Calculated properties

BaSrZn2Si2 (barium strontium zinc silicide) (P-6m2) by PBEsol => calculated bandgap energy 0.00 eV
AgZnGaSe3 (silver zinc gallium selenide) (Cm), +1.5% [010] uniaxial strain, lateral dimensions fixed by HSEsol => calculated bandgap energy 0.92 eV
CaBaTi2O6 (P4mm), on the lattice of CaPbTi2O6 by r²SCAN0 => calculated bandgap energy 4.40 eV
C4H4Cl2HgN2O (P21/c), P = 6 GPa by r²SCAN+D3(BJ) => calculated bandgap energy 2.69 eV
Cd6TiO8 (cadmium titanium oxide) (Fm-3m), P = 4 GPa by LC-ωPBE => calculated bandgap energy 6.99 eV
Y9ZnGa2 (Cmmm) by HSE06 => calculated bandgap energy 0.00 eV
Cd2Zn3Te2O3 (P1) by r2SCAN => calculated bandgap energy 0.43 eV
Y4Hf3Zr3O18 (yttrium hafnium zirconium oxide) (Cm) by HSE06 => calculated bandgap energy 4.49 eV